DFT results

Q: What does r2SCAN+rVV10 give for ordered Mg1.5Zn0.5Co (#227)?
A: The largest local moment is 1.72 μ_B, the spontaneous magnetization is 0.00 T, the absolute value of the spin polarization at EF is 0.00 % and the min(E_non-FM) − EFM is -29 meV per magnetic atom.

Task: estimate the r2SCAN+rVV10 result for Cr2Mg2S5 (#12).
Answer: largest local moment 2.78 μ_B, spontaneous magnetization 0.00 T and min(E_non-FM) − EFM -6.3 meV per magnetic atom

Q: What does DFT-r2SCAN give for FeGaGe (Fddd)?
A: The largest local moment is 2.09 μ_B, the spontaneous magnetization is 0.52 T, the absolute value of the spin polarization at EF is 18 % and the min(E_non-FM) − EFM is 8 meV per magnetic atom.

Q: What does r2SCAN+U give for VInO3 (#5) (remark: the magnetic order is undecided)?
A: The largest local moment is 1.57 μ_B, the spontaneous magnetization is 0.40 T and the min(E_non-FM) − EFM is -1 meV per magnetic atom.

Task: estimate the r2SCAN+rVV10 result for Ni4Cu2Se5 (#194).
Answer: largest local moment 1.23 μ_B and spontaneous magnetization 0.00 T

Q: What does DFT-r2SCAN give for V4La3O12 (#131)?
A: The largest local moment is 0.91 μ_B, the spontaneous magnetization is 0.00 T, the absolute value of the spin polarization at EF is 0.00 % and the min(E_non-FM) − EFM is -28 meV per magnetic atom.

Q: What does DFT-r2SCAN give for Cr3Cs2Se4 (#8) (remark: the magnetic order is undecided)?
A: The largest local moment is 3.38 μ_B, the spontaneous magnetization is 0.00 T and the min(E_non-FM) − EFM is -111 meV per magnetic atom.

Q: What does DFT-r2SCAN give for Cu2GeO5 (#2)?
A: The largest local moment is 1.04 μ_B, the spontaneous magnetization is 0.28 T and the min(E_non-FM) − EFM is -74 meV per magnetic atom.

Task: estimate the DFT-r2SCAN result for NiMn2TiSc4 (#166).
Answer: largest local moment 3.29 μ_B, spontaneous magnetization 0.28 T, absolute value of the spin polarization at EF 14 % and min(E_non-FM) − EFM 9 meV per magnetic atom

Q: What does DFT-r2SCAN give for Ti3CeBa2H3O6 (#194)?
A: The largest local moment is 1.14 μ_B, the spontaneous magnetization is 0.00 T, the absolute value of the spin polarization at EF is 0.00 % and the min(E_non-FM) − EFM is -4 meV per magnetic atom.

Task: estimate the r2SCAN+rVV10 result for CoLa2Sb3 (#99).
Answer: largest local moment 1.49 μ_B, spontaneous magnetization 0.00 T, absolute value of the spin polarization at EF 0.00 % and min(E_non-FM) − EFM -6 meV per magnetic atom

Task: estimate the r2SCAN+rVV10 result for Cr2CoCuTe6 (#141).
Answer: largest local moment 3.00 μ_B, spontaneous magnetization 0.00 T, absolute value of the spin polarization at EF 0.00 % and min(E_non-FM) − EFM -5 meV per magnetic atom

Task: estimate the r2SCAN+U result for Ti2Si2O7 (#14).
Answer: largest local moment 0.72 μ_B, spontaneous magnetization 0.00 T and min(E_non-FM) − EFM -3 meV per magnetic atom

Q: What does r2SCAN+U give for brannerite (Ti2UO6) (remark: the magnetic order is undecided)?
A: The largest local moment is 1.68 μ_B, the spontaneous magnetization is 0.21 T and the min(E_non-FM) − EFM is 0.0 meV per magnetic atom.

Task: estimate the DFT-r2SCAN result for ordered Hf0.5Zr0.5Mn2 (#160).
Answer: largest local moment 3.07 μ_B, spontaneous magnetization 0.53 T and absolute value of the spin polarization at EF 23 %

Q: What does r2SCAN+rVV10 give for Nb2RuO7 (#52)?
A: The largest local moment is 1.04 μ_B, the spontaneous magnetization is 0.00 T and the min(E_non-FM) − EFM is -24 meV per magnetic atom.